crystal & space group & system & functional & remark & ΔE_sub [eV] \\
\hline
TaN (tantalum nitride) & No. 189 & Ru_Ta center (6-fold site), substitution level 1/18 & r²SCAN-L & doubtful: it includes the strain energy of another functional's geometry & 4.0 \\